Within r2SCAN+rVV10, CH₂ON₄ (P4₁2₁2) is found to have a ΔE_f of -0.17 eV per atom.

Mn3 Ni1 O12 Y4 (P1̄) was studied in r2SCAN+U, where its bulk modulus equals 184 GPa.

Ba2 Co1 Cu2 O7 Y1 (Ima2) (wavelength: 633, thickness: 10) was studied in DFT-r2SCAN, where its yellowness (b*) equals -2, its C*_ab equals 5, its fraction of incident solar radiation absorbed by a flat surface equals 76 %, its T_vis (daylight, 10 nm thick film) equals 80 %, its width of the photon-energy interval showing hyperbolic behaviour equals 0.00 eV and its polarization-dependent reflectance difference (633 nm) equals 1 points.

Within HSE06 with spin-orbit coupling where it matters, at 300 K, AgInSiS4 (I-4) is found to have a density of states effective mass for electrons m_de with the HSE06 hybrid functional of 0.29 m₀.

Ba3 Fe1 Mo1 O7 (I4mm) was studied in r2SCAN+U, where its magnetization M equals 0.00 μ_B/atom.

As1 Ba4 O1 Sb1 (I4mm) was studied in r2SCAN+rVV10, where its theoretical density equals 5.23 g/cm3, its energy above the convex hull of competing phases equals -6 meV per atom and its cohesive energy per atom equals 4.32 eV per atom.

B2 Fe3 Tb1 (P6/mmm) was studied in DFT-r2SCAN, where its theoretical density equals 8.18 g/cm3, its energy above the convex hull of competing phases equals 86 meV per atom and its density of states at the Fermi level equals 0.45 per eV per atom.

Within r2SCAN+DMFT at 600 K with no U on the anions, paramagnetic, at long wavelengths, Mg1 Mn1 Te2 (R3̄m) is found to have a n(ω→0) from DMFT of 2.74.

Ag1 Ga1 Hg2 Se4 (Cm) was studied in Boltzmann equation in r2SCAN+rVV10, where its average phonon linewidth-to-frequency ratio at 300 K from the Boltzmann transport equation with r2SCAN equals 8.70 %.

Within DFT-r2SCAN, pyrochlore La₂Hf₂O₇ (temperature: 300) is found to have a lattice thermal conductivity along the c axis at 300 K (BTE, r2SCAN) of 2.96 W/m-K and a relative increase in r²SCAN κ_lat at T = 300 K on removing phonon-isotope scattering of 0.07 %.

Within r2SCAN+rVV10, the (02-1) surface of In5Te (P-1) is found to have a γ_surf of 0.51 J/m^2.

L21 Co₂TiSn was studied in DFT-r2SCAN, where its width of the photon-energy interval showing hyperbolic behaviour equals 0.00 eV, its C*_ab equals 4, its lightness L* equals 81.2, its CIELAB a* equals -4, its yellowness (b*) equals 2 and its smallest principal plasma frequency ħω_p equals 2.95 eV.

EuGe2-type CaSi₂ was studied in DFT-r2SCAN, where its electron–phonon coupling constant times mean square phonon energy in r2SCAN equals 182 meV² and its ω_ln equals 21.5 meV.

N4 Ta3 Ti1 (Pm3̄m) was studied in DFT-r2SCAN, where its rms Fermi velocity equals 9.98 10⁵ m/s, its plasma frequency along the a axis equals 10.20 eV, its Drude plasma frequency for E ∥ b equals 10.20 eV and its ω_p,c equals 10.20 eV.

Within r2SCAN+rVV10, S4 Se2 Ti3 (P3m1) is found to have a theoretical density of 3.92 g/cm3, an energy above the convex hull of competing phases of 2 meV per atom, a cohesive energy per atom of 5.05 eV per atom and a density of states at the Fermi level of 0.12 per eV per atom.

Within r2SCAN's bands fitted to HSE06's (with spin-orbit coupling), Ca3Cu2(AsO4)4 (P1) is found to have an energy gap E_g of the band structure used, at the HSE06+SOC level of 2.12 eV.

Ge1 O9 V3 (P42₁2) (temperature: 300) was studied in Boltzmann equation in the hybrid HSE06 (remark: without scattering by spins), where its average lattice thermal conductivity at 300 K (HSE06) equals 3.3 W/m-K, its LTC in the most thermally resistive direction at 300 K from the phonon Boltzmann equation at the HSE06 level equals 3.18 W/m-K and its ratio of largest to smallest principal lattice thermal conductivity at 300 K from the phonon Boltzmann equation at the HSE06 level equals 1.10.

Within DFT-r2SCAN, Be1 Ni2 Si1 (Fm3̄m) is found to have a volume per atom of 9.8 Å^3/atom.

Within DFT-r2SCAN, Cu1 Nb1 Si2 (P4/nmm) is found to have a bulk modulus of 173 GPa.

As1 In1 Te3 (P2₁/c) (temperature: 300) was studied in Boltzmann equation in r2SCAN, where its Tr(κ_L)/3 (r2SCAN, T = 300 K) equals 0.35 W/m-K, its lattice thermal conductivity along the least conductive direction at 300 K (BTE, r2SCAN) equals 0.27 W/m-K, its lattice thermal conductivity anisotropy ratio κ_max/κ_min at 300 K (BTE, r2SCAN) equals 1.69, its average phonon linewidth-to-frequency ratio at 300 K from the Boltzmann transport equation with r2SCAN equals 5.70 % and its relative coherence contribution to the lattice thermal conductivity at 300 K (BTE, r2SCAN) equals 37.00 %.

In2 Se3 (Cc) (temperature: 300) was studied in r2SCAN+rVV10, where its phonon thermal conductivity κ_ph in the direction where it is highest, from the Boltzmann equation with r2SCAN at 300 K equals 2.63 W/m-K, its Tr(κ_L)/3 of the isotopically pure material at 300 K (BTE, r2SCAN functional) equals 2.16 W/m-K, its four-phonon contribution to the total scattering rate of heat-carrying phonons at 300 K (BTE, r2SCAN) equals 17.8 %, its r2SCAN BTE mean free path Λ_50 at 50% thermal conductivity accumulation at 300 K equals 41.4 nm, its κ_ph,a (300 K, r2SCAN BTE) equals 2.36 W/m-K and its κ_ph(300 K) parallel to b from the Peierls–Boltzmann equation at the r²SCAN level equals 1.64 W/m-K. As measured, In2 Se3 (β, R-3m) has a thermal conductivity of 4 W/(m K) (in the basal plane, 5 nm thick layer, micro-Raman with FEA).

Ag1 Ba1 Ca1 (P2₁/c) was studied in DFT-r2SCAN, where its ΔE_f equals -0.18 eV per atom.

Within r2SCAN+rVV10, the (102) surface of NaLaSe4 (P4/nbm) (remark: may be polar) is found to have a γ_surf of 0.62 J/m^2.

BaAu2SiSe4 (I222) was studied in r2SCAN+rVV10, where its ΔE_f equals -0.84 eV per atom.

Within DFT-HSE06, Ag2 S3 Si1 Te1 Zn1 (Cm) is found to have a calculated bandgap energy of 1.59 eV.

Within G0W0 from r2SCAN, Mg2SeS (P-4m2) is found to have a G0W0 Fermi surface complexity factor for holes of 0.9, a m_h* (G0W0, lightest direction) of 1.16 m₀, a G0W0 hole effective mass along the heaviest direction of 2.39 m₀, an assured p-type complexity factor calculated with G0W0 of 0.9 and an assured hole density-of-states effective mass (G0W0) of 1.32 m₀.

ScTa2Al4 (I4/mmm) was studied in DFT-r2SCAN, where its magnetization M equals 0.00 μ_B/atom.

Within DFT-r2SCAN, Al1 As1 S1 Zn1 (R3m) (temperature: 900, carriers: electrons, doping: 19) is found to have a thermoelectric power factor (PF) anisotropy ratio, best/worst axis, with electron doping optimised for the best axis (AMSET, T = 900 K) of 1.2, a peak n-type ZT at 900 K with an assumed lattice thermal conductivity of 0.42, an electron DP constant of 4.0 eV, an ion-clamped dielectric constant passed to AMSET of 6.8, a static dielectric constant ε_s (AMSET input) of 9.8 and an effective polar-mode energy E_po of 39 meV.

Within DD-RSH-CAM with spin-orbit coupling, C1 N2 Zn1 (I4̄2d) is found to have a calculated E_g^dir − E_g (DD-RSH-CAM) of 0.42 eV.

Sn5 Te6 (C2/m) was studied in Ziman's formula (on r2SCAN's electron-phonon coupling, with PBEsol's spin-orbit correction), where its phonon-limited TCR at 300 K (r2SCAN, including any SOC correction) equals 0.340 % per K.

Within DFT-r2SCAN, Ir2 Ni1 Sc4 (R3̄m) is found to have a theoretical density of 8.08 g/cm3, an energy above the convex hull of competing phases of -8 meV per atom, a cohesive energy per atom of 5.85 eV per atom and a density of states at the Fermi level of 0.51 per eV per atom.

AgInSeS (I212121) (temperature: 300) was studied in Boltzmann equation in PET-OMat, on a structure that the potential relaxed and DFT didn't, where its ratio of coherences' conductivity κ_C to total lattice thermal conductivity at 300 K (Boltzmann equation, machine-learned force field) equals 9.32 %, its proportion of heat-carrying phonon scattering due to 4-phonon interactions at 300 K (Peierls-Boltzmann equation, machine-learning force field) equals 35.4 %, its Λ_50 at 300 K (phonon BTE, MLIP) equals 47.2 nm, its κ_ph(300 K) along a from Boltzmann transport with a machine-learned force field equals 0.92 W/m-K, its lattice contribution to the thermal conductivity along b at 300 K (Boltzmann transport, ML interatomic potential) equals 1.12 W/m-K and its MLIP-based BTE lattice thermal conductivity along c at 300 K equals 1.02 W/m-K.